First-principles data

1. Pd4P (space group I41/a), (110) surface, 7.2 Å film: LDA electronic DOS in a window of about ±0.2 eV centered on the Fermi energy 0.517 states/eV per atom
2. MgAuAg3 (space group Cmcm), (110) surface, 7.9 Å film: MS-PBEl electronic DOS in a window of about ±0.2 eV centered on the Fermi energy 0.294 states/eV per atom
3. Ni2GaS3 (space group Cc), (010) surface, 10.8 Å film: HSE06 electronic DOS in a window of about ±0.2 eV centered on the Fermi energy 0.448 states/eV per atom
4. Ta2W3Mo2, thin film exposing the (10-11) face, about 11 Å thick (on the ordered crystal's own axes), with Ti for the outermost Ta: PBEsol electronic DOS in a window of about ±0.2 eV centered on the Fermi energy 0.781 states/eV per atom
5. rhombohedral MgY4Zn2Al(10-10) surface (space group R-3m), 5.9 Å film: PBEsol electronic DOS in a window of about ±0.2 eV centered on the Fermi energy 1.096 states/eV per atom
6. Ir8Al (space group I4/mmm), (001) surface, 7.7 Å film: TM electronic DOS in a window of about ±0.2 eV centered on the Fermi energy 1.236 states/eV per atom
7. orthorhombic Pd3Au3Cu2(100) surface (space group Immm), 7.8 Å film: rev-vdW-DF2 electronic DOS in a window of about ±0.2 eV centered on the Fermi energy 0.514 states/eV per atom
8. tetragonal Ti2Al3 (space group P4/m): PBEsol electronic DOS in a window of about ±0.2 eV centered on the Fermi energy 0.616 states/eV per atom, VRH shear modulus G 83.01 GPa, Young's modulus (Voigt–Reuss–Hill average) 201.2 GPa, stiffness matrix element C11 211.2 GPa, stiffness matrix element C12 62.98 GPa, stiffness matrix element C13 79.02 GPa
9. cubic Rh3Ni(111) surface (space group Pm-3m), 8.6 Å film: PBEsol electronic DOS in a window of about ±0.2 eV centered on the Fermi energy 1.554 states/eV per atom, spin polarisation of the electronic states near the Fermi level -9.66 %, maximum local spin moment 0.903 μB
10. WC-type ZrSe(11-20) surface, 10.6 Å film: LDA electronic DOS in a window of about ±0.2 eV centered on the Fermi energy 0.763 states/eV per atom
11. MgScCu2 (space group P63/mmc), (10-10) surface, 3.8 Å film: HSE06 electronic DOS in a window of about ±0.2 eV centered on the Fermi energy 0.540 states/eV per atom
12. TaFeB (space group P-62m), (10-10) surface, 10.2 Å film: PBEsol electronic DOS in a window of about ±0.2 eV centered on the Fermi energy 0.567 states/eV per atom, spin polarisation of the electronic states near the Fermi level 3.55 %, maximum local spin moment 0.791 μB
13. Y2FeGa6, thin film exposing the (111) face, about 15 Å thick (on the ordered crystal's own axes), with In for the outermost Ga: PBEsol electronic DOS in a window of about ±0.2 eV centered on the Fermi energy 0.497 states/eV per atom, spin polarisation of the electronic states near the Fermi level -38.37 %, maximum local spin moment 2.112 μB
14. InSn3Se4 (space group P4/mmm): HSE03 electronic DOS in a window of about ±0.2 eV centered on the Fermi energy 0.167 states/eV per atom
15. AgSn4Sb5 (space group I4/mmm): HSE12s electronic DOS in a window of about ±0.2 eV centered on the Fermi energy 0.443 states/eV per atom
16. Ca2Ni3CuSi2 (space group P3m1), (11-20) surface, 7.9 Å film: HSE06 (remark: doubtful) electronic DOS in a window of about ±0.2 eV centered on the Fermi energy 0.463 states/eV per atom
17. Pd4Au4Bi, (100) film, about 9 Å thick (on the ordered crystal's own axes), with Cu for the outermost Au: PBEsol electronic DOS in a window of about ±0.2 eV centered on the Fermi energy 0.530 states/eV per atom
18. tetragonal TaPd2 (space group I4/mmm): r2SCAN electronic DOS in a window of about ±0.2 eV centered on the Fermi energy 0.442 states/eV per atom, ⟨vF⟩ 4.528 10⁵ m/s
19. tetragonal Ni6SnSe2(100) surface (space group I4mm), 5.5 Å film: r2SCAN+rVV10 electronic DOS in a window of about ±0.2 eV centered on the Fermi energy 0.797 states/eV per atom
20. Mg4CuZn, thin film exposing the (100) face, about 13 Å thick: PBEsol electronic DOS in a window of about ±0.2 eV centered on the Fermi energy 0.428 states/eV per atom
21. tetragonal MgCo3Al2(110) surface (space group P4/mmm), 4.0 Å film: LDA electronic DOS in a window of about ±0.2 eV centered on the Fermi energy 1.310 states/eV per atom, spin polarisation of the electronic states near the Fermi level -52.16 %, maximum local spin moment 1.134 μB
22. tetragonal CaSc4Pd5(110) surface (space group P4/mmm), 7.0 Å film: PBEsol electronic DOS in a window of about ±0.2 eV centered on the Fermi energy 0.626 states/eV per atom
23. monoclinic Hf2NiGe2(010) surface (space group C2/m), 7.8 Å film: LDA electronic DOS in a window of about ±0.2 eV centered on the Fermi energy 0.783 states/eV per atom
24. orthorhombic Ru2PtCuAl2(100) surface (space group Cmmm), 8.3 Å film: HISS+SOC electronic DOS in a window of about ±0.2 eV centered on the Fermi energy 0.473 states/eV per atom
25. cubic Y2IrNi (space group Fm-3m): HSE06 electronic DOS in a window of about ±0.2 eV centered on the Fermi energy 0.422 states/eV per atom, ⟨vF⟩ 7.565 10⁵ m/s
26. orthorhombic Ca2MgPd2 (space group Immm): r2SCAN electronic DOS in a window of about ±0.2 eV centered on the Fermi energy 0.405 states/eV per atom
27. hexagonal Hf4InC2As (space group P-6m2): HSE06 electronic DOS in a window of about ±0.2 eV centered on the Fermi energy 0.326 states/eV per atom
28. tetragonal BaMgGa3(100) surface (space group I-4m2), 9.0 Å film: r2SCAN electronic DOS in a window of about ±0.2 eV centered on the Fermi energy 0.424 states/eV per atom
29. tetragonal ZrCoCu2(100) surface (space group I4/mmm), 5.4 Å film: r2SCAN electronic DOS in a window of about ±0.2 eV centered on the Fermi energy 0.447 states/eV per atom, spin polarisation of the electronic states near the Fermi level -43.13 %, maximum local spin moment 1.881 μB
30. FeCoPt (space group I4mm), (100) surface, 6.7 Å film: HSE06 electronic DOS in a window of about ±0.2 eV centered on the Fermi energy 0.323 states/eV per atom, spin polarisation of the electronic states near the Fermi level -24.09 %, maximum local spin moment 3.380 μB
31. PuRu (space group Pm-3m), (110) surface, 9.4 Å film: r2SCAN (remark: doubtful) electronic DOS in a window of about ±0.2 eV centered on the Fermi energy 1.303 states/eV per atom, spin polarisation of the electronic states near the Fermi level 47.51 %, maximum local spin moment 5.168 μB
32. Sc5BiSe4 (space group Immm), (100) surface, 7.8 Å film: r2SCAN electronic DOS in a window of about ±0.2 eV centered on the Fermi energy 0.558 states/eV per atom